DFT results

r²SCAN+DMFT at 600 K with no U on the anions, paramagnetic, from the conductivity under 0.5 eV run on RuIr2O6 (space group P4_2/mnm), double counting: following, bands: r2scan, kelvin: 600, wavelength: 633 finished: plasma energy ħω_p from σ1(ω) below 0.5 eV in dynamical mean-field theory = 3.90 eV
r²SCAN+DMFT at 600 K with no U on the anions and a fixed double counting, paramagnetic, from the conductivity under 0.5 eV run on Fe3Sb (space group Pm-3n), double counting: fixed, bands: r2scan, kelvin: 600, wavelength: 5000 finished: plasma energy ħω_p from σ1(ω) below 0.5 eV in dynamical mean-field theory = 3.94 eV
r²SCAN+DMFT at 600 K with no U on the anions, paramagnetic, from the conductivity under 0.5 eV run on SmTiN2 (space group Pmmn), double counting: following, bands: r2scan, kelvin: 600, wavelength: 5000 finished: plasma energy ħω_p from σ1(ω) below 0.5 eV in dynamical mean-field theory = 3.92 eV
r²SCAN+DMFT at 600 K with a fixed double counting, paramagnetic, from the conductivity under 0.5 eV run on SrLa3Mn4Sn4 (space group P4/nmm), double counting: fixed, bands: r2scan, kelvin: 600, wavelength: 5000 finished: plasma energy ħω_p from σ1(ω) below 0.5 eV in dynamical mean-field theory = 2.40 eV
r²SCAN+DMFT at 600 K with no U on the anions and a fixed double counting, paramagnetic, from the conductivity under 0.5 eV run on Mn2HTe (space group P2_1), double counting: fixed, bands: r2scan, kelvin: 600, wavelength: 5000 finished: plasma energy ħω_p from σ1(ω) below 0.5 eV in dynamical mean-field theory = 2.00 eV
r²SCAN+DMFT at 600 K with no U on the anions and a fixed double counting, paramagnetic, from the conductivity under 0.5 eV run on Mn3Fe3Ge2Te2 (space group C2/m), double counting: fixed, bands: r2scan, kelvin: 600, wavelength: 5000 finished: plasma energy ħω_p from σ1(ω) below 0.5 eV in dynamical mean-field theory = 3.01 eV
r²SCAN+DMFT at 600 K with no U on the anions, paramagnetic, from the conductivity under 0.5 eV run on HfTi3N5 (space group C2/m) finished: plasma energy ħω_p from σ1(ω) below 0.5 eV in dynamical mean-field theory = 2.90 eV
r²SCAN+DMFT at 600 K with no U on the anions, paramagnetic, from the conductivity under 0.5 eV run on ZnNi9Si2AsO16 (space group R-3m), double counting: following, bands: r2scan, kelvin: 600, wavelength: 5000 finished: plasma energy ħω_p from σ1(ω) below 0.5 eV in dynamical mean-field theory = 1.30 eV
r²SCAN+DMFT at 600 K with a fixed double counting, paramagnetic, from the conductivity under 0.5 eV run on Fe12GaSi3 (space group R-3m) finished: plasma energy ħω_p from σ1(ω) below 0.5 eV in dynamical mean-field theory = 3.48 eV
r²SCAN+DMFT at 600 K with no U on the anions, paramagnetic, from the conductivity under 0.5 eV run on LiMgV4N6 (space group P6322), double counting: following, bands: r2scan, kelvin: 600, wavelength: 5000 finished: plasma energy ħω_p from σ1(ω) below 0.5 eV in dynamical mean-field theory = 2.65 eV
r²SCAN+DMFT at 600 K with a fixed double counting, paramagnetic, from the conductivity under 0.5 eV run on Y2MnCo3 (space group R-3m), double counting: fixed, bands: r2scan, kelvin: 600, wavelength: 5000 finished: plasma energy ħω_p from σ1(ω) below 0.5 eV in dynamical mean-field theory = 4.18 eV
r²SCAN+DMFT at 600 K with no U on the anions, paramagnetic, from the conductivity under 0.5 eV run on Mg7Ti9N16 (space group P2/m) finished: plasma energy ħω_p from σ1(ω) below 0.5 eV in dynamical mean-field theory = 2.87 eV
r²SCAN+DMFT at 600 K with no U on the anions, paramagnetic, from the conductivity under 0.5 eV run on LiTa2N3 (space group P6_3/mcm), double counting: following, bands: r2scan, kelvin: 600, wavelength: 633 finished: plasma energy ħω_p from σ1(ω) below 0.5 eV in dynamical mean-field theory = 2.39 eV
r²SCAN+DMFT at 600 K with no U on the anions and a fixed double counting, paramagnetic, from the conductivity under 0.5 eV run on Mn2NH (space group R-3m), double counting: fixed, bands: r2scan, kelvin: 600, wavelength: 5000 finished: plasma energy ħω_p from σ1(ω) below 0.5 eV in dynamical mean-field theory = 3.72 eV
r²SCAN+DMFT at 600 K with J = 0.1 eV and no U on the anions, paramagnetic, from the conductivity under 0.5 eV run on YTi3O6 (space group Ia-3), j: 0.1, double counting: following, bands: r2scan, kelvin: 600, wavelength: 633 (remark: as a metal, which may be false) finished: plasma energy ħω_p from σ1(ω) below 0.5 eV in dynamical mean-field theory = 2.00 eV
r²SCAN+DMFT at 600 K with a fixed double counting, paramagnetic, from the conductivity under 0.5 eV run on Ca4MnGe (space group P4/nmm), double counting: fixed, kelvin: 600, wavelength: 555 finished: plasma energy ħω_p from σ1(ω) below 0.5 eV in dynamical mean-field theory = 3.89 eV
r²SCAN+DMFT at 600 K with a fixed double counting, paramagnetic, from the conductivity under 0.5 eV run on MgMnGe (space group P4/nmm), double counting: fixed, bands: r2scan, kelvin: 600, wavelength: 5000 finished: plasma energy ħω_p from σ1(ω) below 0.5 eV in dynamical mean-field theory = 2.73 eV
r²SCAN+DMFT at 600 K with no U on the anions and a fixed double counting, paramagnetic, from the conductivity under 0.5 eV run on Fe5AlS8 (space group R-3m) finished: plasma energy ħω_p from σ1(ω) below 0.5 eV in dynamical mean-field theory = 3.13 eV
r²SCAN+DMFT at 600 K with no U on the anions, paramagnetic, from the conductivity under 0.5 eV run on Ca3Ti4N7 (space group C2/m), double counting: following, bands: r2scan, kelvin: 600, wavelength: 5000 finished: plasma energy ħω_p from σ1(ω) below 0.5 eV in dynamical mean-field theory = 2.63 eV
r²SCAN+DMFT at 600 K with no U on the anions, paramagnetic, from the conductivity under 0.5 eV run on Nb5V4O12 (space group Pm) finished: plasma energy ħω_p from σ1(ω) below 0.5 eV in dynamical mean-field theory = 1.26 eV
r²SCAN+DMFT at 600 K with a fixed double counting, paramagnetic, from the conductivity under 0.5 eV run on Dy2FeB6 (space group Pmma), double counting: fixed, bands: r2scan, kelvin: 600, wavelength: 5000 finished: plasma energy ħω_p from σ1(ω) below 0.5 eV in dynamical mean-field theory = 2.15 eV